r²SCAN+rVV10 run on GaMe3 adsorbed on fluorinated bixbyite In2O3(111), with 3.4 bridging F per nm², undissociated, 0.56 molecules/nm² (remark: at best metastable, as a reacted form is lower in r2SCAN+rVV10) finished: shortest bond from adsorbate C to surface In = 2.43 Å, shortest bond from adsorbate Ga to surface O = 2.01 Å, largest Δr(Ga–C) upon adsorption = 0.213 Å